Q: What does r2SCAN+rVV10 give for orthorhombic BiSc3Te2 (Immm, #71)?
A: The ρ is 6.45 g cm⁻³, the energy above the convex hull of competing phases is 49 meV per atom, the crystal binding energy relative to isolated atoms is 4.52 eV per atom and the DOS(E_F) is 0.62 per eV per atom.

Task: estimate the r2SCAN+rVV10 result for B2S2O9 (C2).
Answer: ρ 2.81 g cm⁻³, energy above the convex hull of competing phases -56 meV per atom and crystal binding energy relative to isolated atoms 5.20 eV per atom

Q: What does r2SCAN give for tetragonal BaLa2Mn6Si6 (I4/mmm, #139)?
A: The ρ is 5.18 g cm⁻³, the energy above the convex hull of competing phases is 11 meV per atom, the crystal binding energy relative to isolated atoms is 4.37 eV per atom and the DOS(E_F) is 0.38 per eV per atom.

Task: estimate the r2SCAN result for hexagonal V12Al3C8 (P6_3/mcm, #193).
Answer: ρ 5.28 g cm⁻³, energy above the convex hull of competing phases -12 meV per atom, crystal binding energy relative to isolated atoms 6.19 eV per atom and DOS(E_F) 0.45 per eV per atom

Task: estimate the r2SCAN result for orthorhombic La2Cu2Ge3 (Cmcm, #63).
Answer: ρ 7.22 g cm⁻³, energy above the convex hull of competing phases 59 meV per atom, crystal binding energy relative to isolated atoms 4.58 eV per atom and DOS(E_F) 0.20 per eV per atom

Task: estimate the r2SCAN result for tetragonal HfCo2B2 (I4/mmm, #139).
Answer: ρ 10.56 g cm⁻³, energy above the convex hull of competing phases 14 meV per atom, crystal binding energy relative to isolated atoms 6.27 eV per atom and DOS(E_F) 0.32 per eV per atom

Q: What does r2SCAN+rVV10 give for tetragonal Ag2BeSnS4 (I-4, #82)?
A: The ρ is 4.68 g cm⁻³, the energy above the convex hull of competing phases is 18 meV per atom and the crystal binding energy relative to isolated atoms is 3.79 eV per atom.

Task: estimate the r2SCAN+rVV10 result for monoclinic Sb2OF8 (C2/c, #15).
Answer: ρ 4.80 g cm⁻³, energy above the convex hull of competing phases 7 meV per atom and crystal binding energy relative to isolated atoms 3.73 eV per atom

Task: estimate the r2SCAN result for tetragonal ZrMn4Ni15 (P4/mmm, #123).
Answer: ρ 8.58 g cm⁻³, energy above the convex hull of competing phases 22 meV per atom, crystal binding energy relative to isolated atoms 4.65 eV per atom and DOS(E_F) 0.40 per eV per atom

Q: What does r2SCAN give for monoclinic Sr2Zn2As3 (C2/m, #12)?
A: The ρ is 5.25 g cm⁻³, the energy above the convex hull of competing phases is -2 meV per atom and the crystal binding energy relative to isolated atoms is 3.11 eV per atom.

Q: What does r2SCAN give for hexagonal Ba3Rh(CN)3 (P6_3/m, #176)?
A: The ρ is 4.55 g cm⁻³, the energy above the convex hull of competing phases is -94 meV per atom and the crystal binding energy relative to isolated atoms is 5.61 eV per atom.

Task: estimate the r2SCAN result for cubic LaAg2Cd (Fm-3m, #225).
Answer: ρ 8.30 g cm⁻³, energy above the convex hull of competing phases 44 meV per atom, crystal binding energy relative to isolated atoms 2.95 eV per atom and DOS(E_F) 1.09 per eV per atom

Task: estimate the r2SCAN result for tetragonal Zr2B (P4_2/mnm, #136).
Answer: ρ 5.64 g cm⁻³, crystal binding energy relative to isolated atoms 6.16 eV per atom and DOS(E_F) 0.922 per eV per atom

Q: What does r2SCAN give for tetragonal Zr2MoSi2 (P4/mbm, #127)?
A: The ρ is 6.49 g cm⁻³, the energy above the convex hull of competing phases is 7 meV per atom, the crystal binding energy relative to isolated atoms is 6.10 eV per atom and the DOS(E_F) is 0.31 per eV per atom.

Task: estimate the r2SCAN result for MnFe2Co3 (P4/mmm).
Answer: ρ 8.25 g cm⁻³, energy above the convex hull of competing phases 2 meV per atom, crystal binding energy relative to isolated atoms 4.68 eV per atom and DOS(E_F) 0.15 per eV per atom

Task: estimate the r2SCAN result for hexagonal MoS2 (moly disulfide) (P6_3/mmc, #194).
Answer: ρ 4.66 g cm⁻³, energy above the convex hull of competing phases -259 meV per atom and crystal binding energy relative to isolated atoms 4.82 eV per atom
In experiments on it, the density is 5.024 g/cm³ and the cohesive energy is 5.18 eV per atom.

Task: estimate the r2SCAN result for tetragonal Ni4FeS4 (P4mm, #99).
Answer: ρ 5.06 g cm⁻³, energy above the convex hull of competing phases 148 meV per atom, crystal binding energy relative to isolated atoms 4.22 eV per atom and DOS(E_F) 0.53 per eV per atom

Task: estimate the r2SCAN+rVV10 result for orthorhombic Sc11Mg9Ni4 (Cmmm, #65).
Answer: ρ 3.20 g cm⁻³, energy above the convex hull of competing phases 10 meV per atom, crystal binding energy relative to isolated atoms 3.61 eV per atom and DOS(E_F) 0.94 per eV per atom

Task: estimate the r2SCAN result for monoclinic Zr5Co4Ni (C2/m, #12).
Answer: ρ 7.60 g cm⁻³, energy above the convex hull of competing phases 81 meV per atom, crystal binding energy relative to isolated atoms 5.47 eV per atom and DOS(E_F) 0.68 per eV per atom

Q: What does r2SCAN give for ErFe2Si2 (I4/mmm)?
A: The ρ is 7.28 g cm⁻³, the energy above the convex hull of competing phases is -50 meV per atom and the DOS(E_F) is 0.28 per eV per atom.

Task: estimate the r2SCAN result for cubic Mn (elemental manganese) (Im-3m, #229).
Answer: ρ 6.11 g cm⁻³, energy above the convex hull of competing phases 0 meV per atom, crystal binding energy relative to isolated atoms 3.23 eV per atom and DOS(E_F) 0.71 per eV per atom
In experiments on it, the density is 6.3 g/cm³ (δ (bcc), high-temperature phase, listed under 20 C). In experiments on Mn (I-43m), the cohesive energy is 281 kJ/mol (atomisation enthalpy).

Task: estimate the r2SCAN result for zinc blende gallium(III) antimonide (F-43m, #216).
Answer: ρ 5.52 g cm⁻³ and crystal binding energy relative to isolated atoms 2.93 eV per atom
In the lab, it shows a density of 5.62 g/cm³ (zincblende) and a cohesive energy of 134 kcal/mol (ZnS type, atomization enthalpy at 298 K, thermochemical cycle).

Q: What does r2SCAN give for trigonal Hg2CdTe2Se (P3m1, #156)?
A: The ρ is 7.06 g cm⁻³, the energy above the convex hull of competing phases is 32 meV per atom and the crystal binding energy relative to isolated atoms is 1.87 eV per atom.

Q: What does r2SCAN+rVV10 give for tetragonal CuCd2GaSe4 (I-42m, #121)?
A: The ρ is 5.64 g cm⁻³, the energy above the convex hull of competing phases is 21 meV per atom and the crystal binding energy relative to isolated atoms is 3.19 eV per atom.